Computed values

amorphous InGaZnO₄ with 6.9 OH/nm², band of the Al-O stretch of OH bonded to Al, Ga and In (mixed with the Ga-O stretch of O bonded to Al, Ga and In; 2 modes per cell) at the reacting site after the step O-H* + O-AlMe2* → (O)2AlMe* + CH4 (earlier: AlMe3 monomer binds at O-H and loses Me as CH4), in-plane cell area of 1.2 nm² | DFT-PBEsol (remark: one small patch, and a learned potential made the glass; another conformer than in r2SCAN+rVV10; the product may have lower forms) | avg. bond length (stretching bonds) 1.830 angstrom
gaseous As(NHMe)3, name: tris(methylamino)arsine | binary-encounter-Bethe (BEB) theory on Hartree-Fock orbitals with an ωB97M-V threshold (remark: not checked against measurements) | k_ion (Maxwellian electrons, k_BT = 2 eV) 6.6e-16 m³/s | k_ion (Maxwellian electrons, k_BT = 3 eV) 4.4e-15 m³/s | k_ion (Maxwellian electrons, k_BT = 5 eV) 2.6e-14 m³/s | k_ion (Maxwellian electrons, k_BT = 10 eV) 1.3e-13 m³/s